Simulation summary

| Compound | Space group | System | Theory | Remark | Mean density of states in a window of roughly ±0.4 eV centred on EF [states/eV per atom] |
|---|---|---|---|---|---|
| Yb3Pd4 | R-3 | Ta(Yb), 1 out of 12 | r²SCAN | doubtful | 6.114 |
| Sc3PdCu8 | P3m1 | neutral Sc vacancy (next to 12 Cu, 3 Pd and 1 Sc), 36-atom cell | PBEsol | - | 0.610 |